Simulation summary

1. hydroxylated (0001) surface of α-Al2O3 with a bridging OH density of 15.3 nm⁻², surface O atom (bonded to H and 2 Al, and to Zn of the adsorbate; 0.1 Å above the adsorbate-free surface's top heavy atom) beside the adsorbed product of the step O-H* + O-ZnEt* → (O)2Zn* + C2H6 (earlier: ZnEt2 binds at O-H and loses Et as C2H6), adsorption density 0.73 nm⁻²: r²SCAN+rVV10 (remark: the product may have lower forms) bond length O-H 0.96 Å, shortest bond length O-Al 1.87 Å, longest bond length O-Al 2.07 Å, bond length O-Zn (to the adsorbate) 1.93 Å
2. amorphous HfO2 with 6.7 F per nm², O atom (bonded to H and C, and to Hf of the surface; donating an H bond to O) of intact adsorbed acetylacetone (enol), coverage 0.84 per nm²: r²SCAN+rVV10 (remark: one small patch, and a learned potential made the glass; the surface is metastable, as it has a lower form) bond length O-H 1.00 Å, bond length O-C 1.33 Å, bond length O-Hf (to the surface) 2.80 Å, hydrogen-bond length from H to its acceptor (donated to O) 1.66 Å, height above the adsorbate-free surface's top heavy atom -1.6 Å
3. α-cristobalite SiO2(101) with 4.9 Q³ silanols/nm², O atom (in C9H22O4V; bonded to H and V; accepting 2 H bonds from O, donating an H bond to O) of the adsorbed product of the step O-H* + VO(OiPr)3 → O-V(OH)(OiPr)3*, adsorption density 0.61 nm⁻²: r²SCAN+rVV10 (remark: the product may have lower forms) bond length O-H 0.97 Å, bond length O-V 1.90 Å, shortest hydrogen-bond length from H to its acceptor (accepted from O) 1.75 Å, hydrogen-bond length from H to its acceptor (donated to O) 1.82 Å, height above the adsorbate-free surface's top heavy atom 0.6 Å